Relaxed structures from a DFT study of In on Pd's site at the 1/2⟨110⟩ edge dislocation in Pd (Fm-3m)

They can include metastable forms and reference structures, such as a clean host or a free molecule. Learned potentials proposed many of the starting structures, and made any amorphous part.

The defect in the dipole's cell (InPd743), relaxed in PBEsol with the first 510 atoms held:
744
Lattice="42.7653 0 0 0.0709 26.8455 2.3746 0 0 9.4982" pbc="T T T"
Pd 19.952 1.072 0.744
Pd 17.099 1.223 0.717
Pd 42.672 1.163 0.729
Pd 2.759 1.301 0.702
Pd 5.615 1.403 0.681
Pd 8.49 1.445 0.675
Pd 11.375 1.429 0.677
Pd 14.242 1.353 0.69
Pd 28.56 7.422 0.691
Pd 31.296 7.415 0.692
Pd 34.032 7.45 0.688
Pd 25.825 7.469 0.686
Pd 36.768 7.527 0.678
Pd 23.094 7.56 0.677
Pd 17.703 7.836 0.699
Pd 2.09 7.926 0.721
Pd 39.826 1.018 0.753
Pd 15.075 7.994 0.783
Pd 4.701 8.055 0.832
Pd 12.482 8.064 0.921
Pd 9.889 8.043 1.013
Pd 7.291 8.064 0.969
Pd 1.243 3.424 1.444
Pd 15.761 3.484 1.424
Pd 4.111 3.552 1.403
Pd 7.01 3.616 1.367
Pd 9.948 3.619 1.358
Pd 12.875 3.589 1.381
Pd 18.623 3.336 1.463
Pd 41.16 3.28 1.475
Pd 27.237 9.691 1.487
Pd 29.941 9.666 1.484
Pd 32.646 9.678 1.485
Pd 35.349 9.732 1.488
Pd 24.538 9.759 1.493
Pd 38.043 9.832 1.492
Pd 21.853 9.876 1.502
Pd 19.187 10.027 1.525
Pd 40.721 9.968 1.505
Pd 0.616 10.122 1.538
Pd 16.535 10.191 1.566
Pd 3.267 10.27 1.586
Pd 5.924 10.349 1.65
Pd 13.882 10.313 1.624
Pd 40.577 16.795 1.613
Pd 0.483 16.94 1.633
Pd 19.348 16.853 1.617
Pd 16.674 16.993 1.633
Pd 3.171 17.056 1.639
Pd 5.872 17.128 1.643
Pd 11.281 17.143 1.644
Pd 13.982 17.092 1.639
Pd 8.577 17.154 1.645
Pd 11.226 10.348 1.686
Pd 8.577 10.352 1.699
Pd 8.475 5.786 1.98
Pd 11.438 5.781 2
Pd 14.426 5.729 2.107
Pd 5.493 5.775 2.059
Pd 39.642 5.413 2.242
Pd 20.17 5.457 2.229
Pd 42.453 5.544 2.21
Pd 17.334 5.599 2.187
Pd 2.546 5.68 2.16
Pd 22.97 5.331 2.259
Pd 36.852 5.298 2.267
Pd 28.608 11.935 2.284
Pd 31.292 11.929 2.282
Pd 25.925 11.978 2.299
Pd 33.977 11.957 2.293
Pd 36.66 12.037 2.307
Pd 23.247 12.076 2.317
Pd 20.579 12.222 2.337
Pd 39.332 12.167 2.324
Pd 41.996 12.32 2.348
Pd 4.317 26.004 2.342
Pd 12.827 26.043 2.337
Pd 7.152 26.075 2.332
Pd 9.99 26.089 2.332
Pd 17.918 12.384 2.362
Pd 1.894 12.47 2.375
Pd 15.253 12.525 2.39
Pd 4.564 12.58 2.404
Pd 7.238 12.622 2.434
Pd 9.909 12.623 2.443
Pd 12.581 12.602 2.422
Pd 4.473 19.346 2.444
Pd 15.414 19.299 2.449
Pd 7.209 19.397 2.438
Pd 9.945 19.406 2.438
Pd 12.681 19.374 2.441
Pd 41.402 25.748 2.385
Pd 18.509 25.806 2.376
Pd 1.48 25.888 2.362
Pd 15.665 25.943 2.352
Pd 41.786 19.131 2.461
Pd 18.136 19.185 2.457
Pd 1.74 19.254 2.455
Pd 9.933 1.444 3.05
Pd 21.734 7.62 3.048
Pd 38.132 7.58 3.047
Pd 40.849 7.706 3.042
Pd 18.526 1.148 3.105
Pd 41.248 1.09 3.115
Pd 1.333 1.235 3.09
Pd 15.671 1.293 3.078
Pd 4.186 1.359 3.065
Pd 7.05 1.432 3.051
Pd 12.811 1.399 3.056
Pd 27.192 7.44 3.064
Pd 29.928 7.414 3.066
Pd 32.664 7.428 3.065
Pd 24.458 7.51 3.056
Pd 35.4 7.484 3.058
Pd 0.767 7.849 3.065
Pd 19.036 7.759 3.056
Pd 16.382 7.917 3.107
Pd 3.401 8 3.143
Pd 21.947 14.417 3.14
Pd 37.971 14.367 3.131
Pd 13.777 8.047 3.224
Pd 40.634 14.519 3.158
Pd 19.286 14.579 3.166
Pd 0.533 14.671 3.181
Pd 16.62 14.729 3.186
Pd 3.207 14.797 3.197
Pd 13.942 14.833 3.203
Pd 5.89 14.87 3.212
Pd 8.575 14.893 3.223
Pd 11.259 14.882 3.219
Pd 3.027 21.535 3.233
Pd 16.91 21.475 3.249
Pd 5.805 21.612 3.218
Pd 8.577 21.646 3.212
Pd 11.348 21.633 3.215
Pd 14.124 21.575 3.226
Pd 5.997 8.076 3.279
Pd 0.238 21.423 3.258
Pd 8.589 8.047 3.383
Pd 11.187 8.053 3.356
Pd 8.476 3.621 3.733
Pd 11.417 3.611 3.74
Pd 17.194 3.412 3.819
Pd 42.581 3.352 3.835
Pd 2.674 3.493 3.799
Pd 14.322 3.546 3.776
Pd 5.555 3.595 3.758
Pd 39.743 3.211 3.863
Pd 20.046 3.261 3.853
Pd 25.887 9.719 3.865
Pd 28.589 9.673 3.86
Pd 31.293 9.667 3.858
Pd 33.998 9.699 3.861
Pd 23.193 9.812 3.871
Pd 36.698 9.776 3.864
Pd 20.518 9.949 3.886
Pd 39.384 9.897 3.871
Pd 42.053 10.044 3.894
Pd 17.86 10.109 3.918
Pd 1.941 10.2 3.935
Pd 4.595 10.321 3.991
Pd 12.553 10.34 4.032
Pd 15.209 10.262 3.968
Pd 39.249 16.718 3.97
Pd 20.678 16.774 3.976
Pd 18.014 16.927 4.001
Pd 41.91 16.87 4
Pd 1.825 17.003 4.012
Pd 15.33 17.049 4.011
Pd 4.52 17.098 4.015
Pd 7.224 17.146 4.019
Pd 12.632 17.124 4.016
Pd 9.929 17.153 4.02
Pd 18.42 23.614 4.015
Pd 41.49 23.557 4.024
Pd 1.553 23.69 3.998
Pd 15.594 23.741 3.99
Pd 4.367 23.796 3.978
Pd 12.782 23.831 3.973
Pd 7.174 23.86 3.968
Pd 9.977 23.872 3.967
Pd 9.901 10.349 4.076
Pd 7.252 10.355 4.055
Pd 6.989 5.788 4.382
Pd 9.954 5.783 4.352
Pd 12.933 5.767 4.423
Pd 4.006 5.738 4.491
Pd 15.892 5.67 4.529
Pd 21.572 5.391 4.62
Pd 38.245 5.352 4.63
Pd 18.758 5.527 4.585
Pd 41.043 5.477 4.601
Pd 1.108 5.613 4.563
Pd 29.95 11.928 4.655
Pd 32.635 11.937 4.661
Pd 24.585 12.019 4.683
Pd 27.267 11.95 4.665
Pd 35.319 11.989 4.675
Pd 21.912 12.145 4.7
Pd 37.998 12.097 4.69
Pd 40.665 12.242 4.71
Pd 19.249 12.303 4.723
Pd 0.562 12.397 4.736
Pd 42.824 25.82 4.747
Pd 17.086 25.878 4.738
Pd 2.899 25.951 4.726
Pd 5.735 26.046 4.71
Pd 14.246 25.999 4.718
Pd 8.571 26.089 4.706
Pd 11.409 26.073 4.708
Pd 3.228 12.533 4.763
Pd 16.587 12.46 4.75
Pd 5.901 12.609 4.794
Pd 8.574 12.625 4.817
Pd 11.244 12.617 4.81
Pd 13.917 12.572 4.78
Pd 19.489 19.117 4.83
Pd 40.437 19.062 4.831
Pd 0.378 19.195 4.834
Pd 16.778 19.246 4.829
Pd 3.105 19.305 4.824
Pd 14.048 19.342 4.819
Pd 5.841 19.377 4.815
Pd 8.577 19.406 4.812
Pd 11.313 19.395 4.813
Pd 5.615 1.403 5.43
Pd 8.49 1.445 5.424
Pd 11.375 1.429 5.426
Pd 14.242 1.353 5.44
Pd 28.56 7.422 5.44
Pd 31.296 7.415 5.441
Pd 34.032 7.45 5.437
Pd 25.825 7.469 5.435
Pd 36.768 7.527 5.427
Pd 23.094 7.56 5.426
Pd 39.493 7.641 5.417
Pd 20.381 7.686 5.423
Pd 17.703 7.836 5.448
Pd 42.196 7.776 5.423
Pd 39.826 1.018 5.502
Pd 19.952 1.072 5.493
Pd 17.099 1.223 5.466
Pd 42.672 1.163 5.478
Pd 2.759 1.301 5.452
Pd 2.09 7.926 5.47
Pd 15.075 7.994 5.532
Pd 23.279 14.343 5.501
Pd 36.638 14.301 5.492
Pd 39.303 14.441 5.519
Pd 20.617 14.498 5.528
Pd 41.965 14.597 5.545
Pd 4.701 8.055 5.581
Pd 1.869 14.739 5.564
Pd 17.954 14.658 5.551
Pd 4.548 14.841 5.579
Pd 15.282 14.788 5.569
Pd 7.233 14.886 5.593
Pd 9.917 14.891 5.597
Pd 12.601 14.864 5.586
Pd 18.308 21.413 5.638
Pd 41.603 21.359 5.647
Pd 1.634 21.482 5.619
Pd 15.515 21.529 5.611
Pd 4.417 21.579 5.599
Pd 7.191 21.635 5.588
Pd 9.963 21.645 5.587
Pd 12.735 21.609 5.594
Pd 7.291 8.064 5.718
Pd 12.482 8.064 5.67
Pd 9.889 8.043 5.763
Pd 7.01 3.616 6.116
Pd 9.948 3.619 6.107
Pd 12.875 3.589 6.13
Pd 18.623 3.336 6.212
Pd 41.16 3.28 6.225
Pd 1.243 3.424 6.193
Pd 15.761 3.484 6.173
Pd 4.111 3.552 6.153
Pd 27.237 9.691 6.236
Pd 29.941 9.666 6.233
Pd 32.646 9.678 6.234
Pd 35.349 9.732 6.237
Pd 24.538 9.759 6.242
Pd 38.043 9.832 6.241
Pd 21.853 9.876 6.251
Pd 19.187 10.027 6.274
Pd 40.721 9.968 6.254
Pd 0.616 10.122 6.287
Pd 16.535 10.191 6.316
Pd 3.267 10.27 6.336
Pd 5.771 23.834 6.346
Pd 8.575 23.873 6.341
Pd 11.379 23.858 6.343
Pd 5.924 10.349 6.399
Pd 11.226 10.348 6.435
Pd 13.882 10.313 6.373
Pd 8.577 10.352 6.448
Pd 40.577 16.795 6.362
Pd 0.483 16.94 6.382
Pd 19.348 16.853 6.366
Pd 16.674 16.993 6.382
Pd 3.171 17.056 6.388
Pd 5.872 17.128 6.392
Pd 11.281 17.143 6.393
Pd 13.982 17.092 6.388
Pd 8.577 17.154 6.395
Pd 0.141 23.626 6.385
Pd 2.961 23.748 6.362
Pd 17.005 23.681 6.376
Pd 14.187 23.792 6.355
Pd 8.475 5.786 6.729
Pd 11.438 5.781 6.749
Pd 5.493 5.775 6.808
Pd 17.334 5.599 6.937
Pd 2.546 5.68 6.909
Pd 14.426 5.729 6.856
Pd 22.97 5.331 7.008
Pd 36.852 5.298 7.016
Pd 39.642 5.413 6.991
Pd 20.17 5.457 6.978
Pd 42.453 5.544 6.959
Pd 28.608 11.935 7.033
Pd 31.292 11.929 7.031
Pd 25.925 11.978 7.048
Pd 33.977 11.957 7.042
Pd 36.66 12.037 7.057
Pd 23.247 12.076 7.066
Pd 20.579 12.222 7.086
Pd 39.332 12.167 7.073
Pd 41.996 12.32 7.097
Pd 17.918 12.384 7.111
Pd 1.894 12.47 7.124
Pd 15.253 12.525 7.139
Pd 41.402 25.748 7.134
Pd 18.509 25.806 7.125
Pd 1.48 25.888 7.111
Pd 15.665 25.943 7.102
Pd 4.317 26.004 7.091
Pd 12.827 26.043 7.086
Pd 7.152 26.075 7.082
Pd 9.99 26.089 7.081
Pd 4.564 12.58 7.153
Pd 7.238 12.622 7.183
Pd 9.909 12.623 7.192
Pd 12.581 12.602 7.171
Pd 41.786 19.131 7.21
Pd 18.136 19.185 7.206
Pd 1.74 19.254 7.204
Pd 4.473 19.346 7.193
Pd 15.414 19.299 7.198
Pd 7.209 19.397 7.187
Pd 9.945 19.406 7.187
Pd 12.681 19.374 7.19
Pd 1.333 1.235 7.839
Pd 15.671 1.293 7.827
Pd 4.186 1.359 7.814
Pd 7.05 1.432 7.799
Pd 9.933 1.444 7.799
Pd 12.811 1.399 7.805
Pd 27.192 7.44 7.813
Pd 29.928 7.414 7.815
Pd 32.664 7.428 7.814
Pd 24.458 7.51 7.805
Pd 35.4 7.484 7.807
Pd 21.734 7.62 7.797
Pd 38.132 7.58 7.796
Pd 40.849 7.706 7.791
Pd 0.767 7.849 7.814
Pd 19.036 7.759 7.804
Pd 18.526 1.148 7.854
Pd 41.248 1.09 7.864
Pd 16.382 7.917 7.856
Pd 3.401 8 7.892
Pd 21.947 14.417 7.889
Pd 37.971 14.367 7.88
Pd 40.634 14.519 7.907
Pd 19.286 14.579 7.915
Pd 0.533 14.671 7.93
Pd 16.62 14.729 7.935
Pd 3.207 14.797 7.946
Pd 13.777 8.047 7.973
Pd 5.997 8.076 8.028
Pd 13.942 14.833 7.953
Pd 5.89 14.87 7.961
Pd 8.575 14.893 7.972
Pd 11.259 14.883 7.968
Pd 0.238 21.423 8.007
Pd 3.027 21.535 7.982
Pd 16.91 21.475 7.998
Pd 5.805 21.612 7.967
Pd 8.577 21.646 7.961
Pd 11.348 21.633 7.964
Pd 14.124 21.575 7.975
Pd 8.589 8.047 8.132
Pd 11.187 8.053 8.105
Pd 2.674 3.493 8.548
Pd 14.322 3.546 8.525
Pd 5.555 3.595 8.507
Pd 8.476 3.621 8.482
Pd 11.417 3.611 8.489
Pd 39.743 3.211 8.612
Pd 20.046 3.261 8.602
Pd 17.194 3.412 8.568
Pd 42.581 3.352 8.584
Pd 25.887 9.719 8.614
Pd 28.589 9.673 8.609
Pd 31.293 9.667 8.607
Pd 33.998 9.699 8.61
Pd 23.193 9.812 8.62
Pd 36.698 9.776 8.613
Pd 20.518 9.949 8.635
Pd 39.384 9.897 8.62
Pd 42.053 10.044 8.642
Pd 17.86 10.109 8.667
Pd 1.941 10.2 8.684
Pd 4.595 10.321 8.74
Pd 15.209 10.262 8.717
Pd 39.249 16.718 8.719
Pd 20.678 16.774 8.725
Pd 18.014 16.927 8.75
Pd 41.91 16.87 8.749
Pd 1.553 23.69 8.748
Pd 15.594 23.741 8.739
Pd 4.367 23.796 8.727
Pd 12.782 23.831 8.722
Pd 7.174 23.86 8.717
Pd 9.977 23.872 8.716
Pd 9.901 10.349 8.825
Pd 12.553 10.34 8.781
Pd 7.252 10.355 8.804
Pd 1.825 17.003 8.761
Pd 15.33 17.049 8.76
Pd 4.52 17.098 8.764
Pd 7.224 17.146 8.768
Pd 12.632 17.124 8.765
Pd 9.929 17.153 8.769
Pd 18.42 23.614 8.764
Pd 41.49 23.557 8.773
Pd 6.989 5.788 9.131
Pd 9.954 5.783 9.101
Pd 4.006 5.738 9.24
Pd 12.933 5.767 9.172
Pd 18.758 5.527 9.334
Pd 1.108 5.613 9.312
Pd 15.892 5.67 9.278
Pd 21.572 5.391 9.368
Pd 38.245 5.352 9.379
Pd 41.043 5.477 9.35
Pd 29.95 11.928 9.404
Pd 32.635 11.937 9.41
Pd 24.585 12.02 9.431
Pd 27.267 11.95 9.414
Pd 35.319 11.989 9.424
Pd 21.912 12.145 9.449
Pd 37.998 12.097 9.438
Pd 40.665 12.242 9.459
Pd 19.249 12.303 9.472
Pd 0.562 12.397 9.485
Pd 3.228 12.533 9.512
Pd 16.587 12.46 9.499
Pd 5.901 12.609 9.543
Pd 13.917 12.572 9.529
Pd 42.824 25.82 9.496
Pd 17.086 25.878 9.487
Pd 2.899 25.951 9.474
Pd 5.735 26.046 9.459
Pd 14.246 25.999 9.467
Pd 8.571 26.089 9.455
Pd 11.409 26.073 9.457
Pd 8.574 12.625 9.566
Pd 11.244 12.617 9.559
Pd 19.489 19.117 9.579
Pd 40.437 19.062 9.58
Pd 0.378 19.195 9.583
Pd 16.778 19.246 9.578
Pd 3.105 19.305 9.573
Pd 14.048 19.342 9.568
Pd 5.841 19.377 9.564
Pd 8.577 19.406 9.561
Pd 11.313 19.395 9.562
Pd 39.493 7.641 10.166
Pd 20.381 7.686 10.172
Pd 42.196 7.776 10.172
Pd 23.279 14.343 10.25
Pd 36.638 14.301 10.241
Pd 39.303 14.441 10.268
Pd 20.617 14.498 10.277
Pd 41.965 14.597 10.294
Pd 1.869 14.739 10.313
Pd 17.954 14.658 10.3
Pd 4.548 14.841 10.328
Pd 15.282 14.788 10.318
Pd 7.233 14.886 10.342
Pd 9.917 14.891 10.346
Pd 12.601 14.864 10.335
Pd 4.417 21.579 10.348
Pd 7.191 21.635 10.337
Pd 9.963 21.645 10.336
Pd 12.735 21.609 10.343
Pd 18.308 21.413 10.386
Pd 41.603 21.359 10.396
Pd 1.634 21.482 10.368
Pd 15.515 21.529 10.36
Pd 0.141 23.626 11.134
Pd 2.961 23.748 11.111
Pd 17.005 23.681 11.125
Pd 5.771 23.834 11.095
Pd 14.187 23.792 11.104
Pd 8.575 23.873 11.09
Pd 11.379 23.858 11.092
Pd 28.477 0.736 0.782
Pd 31.313 0.726 0.783
Pd 25.64 0.813 0.778
Pd 34.149 0.786 0.781
Pd 22.798 0.93 0.765
Pd 36.986 0.888 0.771
Pd 29.904 2.941 1.528
Pd 27.101 2.983 1.523
Pd 32.706 2.966 1.526
Pd 35.513 3.038 1.518
Pd 24.29 3.069 1.512
Pd 38.331 3.147 1.5
Pd 21.465 3.191 1.491
Pd 24.655 16.545 1.535
Pd 27.311 16.466 1.471
Pd 32.614 16.455 1.459
Pd 35.271 16.509 1.523
Pd 37.922 16.64 1.574
Pd 22.005 16.693 1.583
Pd 28.678 18.744 2.141
Pd 31.267 18.747 2.127
Pd 25.755 5.238 2.276
Pd 28.53 5.183 2.285
Pd 31.299 5.176 2.287
Pd 34.072 5.218 2.281
Pd 33.854 18.738 2.255
Pd 26.091 18.76 2.28
Pd 36.454 18.841 2.378
Pd 23.485 18.888 2.394
Pd 20.832 19.042 2.446
Pd 39.097 18.989 2.443
Pd 27.072 25.409 2.432
Pd 29.957 25.363 2.421
Pd 32.844 25.39 2.434
Pd 24.21 25.518 2.422
Pd 35.707 25.48 2.428
Pd 38.558 25.606 2.407
Pd 21.357 25.658 2.4
Pd 24.217 0.869 3.147
Pd 21.375 1 3.13
Pd 38.406 0.951 3.137
Pd 27.285 14.209 3.082
Pd 29.957 14.19 3.063
Pd 32.629 14.196 3.075
Pd 35.304 14.249 3.103
Pd 24.612 14.281 3.112
Pd 29.895 0.725 3.159
Pd 27.05 0.78 3.159
Pd 32.739 0.761 3.161
Pd 35.57 0.834 3.152
Pd 22.534 21.205 3.314
Pd 37.365 21.158 3.326
Pd 19.706 21.345 3.276
Pd 40.202 21.291 3.285
Pd 34.456 21.049 3.409
Pd 25.427 21.077 3.388
Pd 28.384 21.011 3.47
Pd 31.496 21.008 3.485
Pd 28.64 16.461 3.819
Pd 31.286 16.458 3.812
Pd 31.305 2.95 3.902
Pd 25.693 3.025 3.895
Pd 28.503 2.958 3.9
Pd 34.112 3.001 3.9
Pd 22.877 3.127 3.878
Pd 36.922 3.089 3.885
Pd 25.982 16.492 3.879
Pd 33.942 16.47 3.866
Pd 23.33 16.613 3.935
Pd 36.598 16.568 3.925
Pd 21.254 23.469 4.042
Pd 26.983 23.219 4.111
In 29.945 23.151 4.115
Pd 32.919 23.203 4.118
Pd 24.107 23.327 4.075
Pd 35.799 23.287 4.084
Pd 38.654 23.417 4.051
Pd 29.971 18.776 4.487
Pd 24.364 5.281 4.644
Pd 35.461 5.254 4.65
Pd 27.382 18.735 4.585
Pd 32.563 18.73 4.562
Pd 27.144 5.205 4.657
Pd 29.915 5.174 4.662
Pd 32.685 5.192 4.66
Pd 24.79 18.812 4.719
Pd 35.152 18.775 4.697
Pd 37.77 18.914 4.793
Pd 22.164 18.966 4.802
Pd 28.507 25.383 4.812
Pd 31.407 25.373 4.814
Pd 34.279 25.433 4.807
Pd 25.639 25.462 4.803
Pd 37.134 25.541 4.792
Pd 22.781 25.586 4.785
Pd 19.931 25.732 4.763
Pd 39.981 25.676 4.771
Pd 28.622 14.197 5.444
Pd 31.292 14.191 5.44
Pd 28.475 0.74 5.529
Pd 31.315 0.73 5.53
Pd 25.637 0.814 5.528
Pd 34.152 0.787 5.532
Pd 22.798 0.93 5.514
Pd 36.986 0.888 5.52
Pd 25.948 14.236 5.471
Pd 33.967 14.214 5.464
Pd 23.975 21.137 5.718
Pd 35.917 21.097 5.734
Pd 38.789 21.224 5.677
Pd 21.116 21.276 5.667
Pd 26.939 21.039 5.827
Pd 32.942 21.024 5.846
Pd 29.945 21.021 5.907
Pd 38.332 3.147 6.25
Pd 21.464 3.191 6.241
Pd 27.311 16.466 6.222
Pd 29.963 16.467 6.18
Pd 32.614 16.455 6.211
Pd 29.904 2.947 6.274
Pd 27.101 2.982 6.273
Pd 32.706 2.966 6.275
Pd 35.515 3.038 6.268
Pd 24.288 3.069 6.262
Pd 24.655 16.543 6.284
Pd 35.271 16.508 6.272
Pd 37.922 16.64 6.323
Pd 22.005 16.692 6.332
Pd 37.226 23.348 6.44
Pd 22.681 23.395 6.431
Pd 19.835 23.543 6.403
Pd 40.074 23.487 6.412
Pd 28.455 23.195 6.515
Pd 31.443 23.188 6.519
Pd 34.355 23.235 6.472
Pd 25.549 23.265 6.464
Pd 28.673 18.76 6.897
Pd 31.269 18.762 6.883
Pd 25.755 5.237 7.026
Pd 28.53 5.183 7.035
Pd 31.3 5.176 7.036
Pd 34.072 5.216 7.03
Pd 33.856 18.738 7.001
Pd 26.087 18.759 7.027
Pd 36.455 18.84 7.128
Pd 23.483 18.887 7.143
Pd 21.357 25.657 7.148
Pd 20.832 19.042 7.195
Pd 39.097 18.988 7.192
Pd 27.07 25.414 7.182
Pd 29.957 25.365 7.188
Pd 32.846 25.395 7.184
Pd 24.211 25.517 7.168
Pd 35.706 25.479 7.174
Pd 38.557 25.606 7.156
Pd 27.285 14.21 7.831
Pd 29.957 14.193 7.812
Pd 32.629 14.197 7.824
Pd 29.895 0.728 7.898
Pd 32.73 0.748 7.906
Pd 27.06 0.766 7.904
Pd 35.567 0.832 7.902
Pd 24.22 0.866 7.897
Pd 21.376 1 7.879
Pd 38.405 0.951 7.886
Pd 35.304 14.249 7.853
Pd 24.612 14.282 7.861
Pd 19.707 21.346 8.025
Pd 40.201 21.292 8.035
Pd 25.433 21.077 8.132
Pd 22.536 21.205 8.062
Pd 37.364 21.158 8.074
Pd 34.451 21.048 8.153
Pd 28.443 21.033 8.258
Pd 31.443 21.029 8.268
Pd 25.698 3.018 8.642
Pd 28.504 2.955 8.649
Pd 34.107 2.995 8.647
Pd 22.879 3.126 8.627
Pd 36.92 3.088 8.634
Pd 25.981 16.494 8.629
Pd 28.638 16.464 8.567
Pd 31.287 16.46 8.56
Pd 33.943 16.472 8.615
Pd 31.304 2.947 8.651
Pd 23.329 16.614 8.685
Pd 36.598 16.568 8.674
Pd 24.111 23.326 8.822
Pd 35.795 23.286 8.831
Pd 38.651 23.417 8.8
Pd 21.257 23.469 8.791
Pd 26.98 23.219 8.855
Pd 29.948 23.187 8.878
Pd 32.922 23.202 8.862
Pd 29.971 18.772 9.24
Pd 27.381 18.744 9.328
Pd 32.563 18.738 9.305
Pd 27.144 5.204 9.406
Pd 29.915 5.173 9.411
Pd 32.685 5.19 9.409
Pd 24.365 5.28 9.392
Pd 35.46 5.253 9.399
Pd 35.151 18.777 9.446
Pd 24.79 18.814 9.468
Pd 37.77 18.914 9.542
Pd 37.132 25.54 9.541
Pd 22.783 25.585 9.534
Pd 19.932 25.732 9.512
Pd 39.98 25.676 9.52
Pd 22.164 18.966 9.551
Pd 28.509 25.377 9.553
Pd 31.406 25.367 9.554
Pd 34.281 25.43 9.557
Pd 25.637 25.459 9.552
Pd 25.947 14.236 10.221
Pd 28.621 14.195 10.192
Pd 31.293 14.189 10.188
Pd 33.967 14.214 10.212
Pd 38.789 21.224 10.426
Pd 21.116 21.276 10.416
Pd 23.972 21.138 10.466
Pd 35.92 21.098 10.482
Pd 26.908 21.039 10.557
Pd 29.944 21.025 10.648
Pd 32.969 21.023 10.579
Pd 29.963 16.453 10.927
Pd 28.448 23.189 11.22
Pd 31.449 23.182 11.225
Pd 34.359 23.235 11.227
Pd 25.546 23.265 11.219
Pd 37.227 23.349 11.19
Pd 22.68 23.397 11.181
Pd 19.835 23.543 11.151
Pd 40.074 23.487 11.16
